Computed values

Compound & Case & Functional & Remark & As 3d5/2 core-level binding energy (CLBE, Fermi-level reference, aligned to one measured peak) [eV] \\
\hline
Mo(110) slab with a p(2×1) array of O adatoms in threefold-coordinated hollows (½ monolayer) & As atom (in AsH; bonded to H, and to 3 Mo of the surface) of reacted AsH3 (split into AsH (on Mo) and 2 × H (on Mo)), areal coverage of 0.89 per square nanometer & RPBE ΔSCF on r2SCAN+rVV10 geometries & its lab check passed, but had no case like this; its calibration, in a metal, may not carry over; other products may be lower & 40.45 \\
bare Ru(0001) surface & As atom (bonded to 3 Ru of the surface) of reacted AsH3 (split into As (on Ru) and 3 × H (on Ru)), areal coverage of 0.99 per square nanometer & RPBE ΔSCF on r2SCAN+rVV10 geometries & its lab check passed, but had no case like this; its calibration, in a metal, may not carry over; other products may be lower & 40.32 \\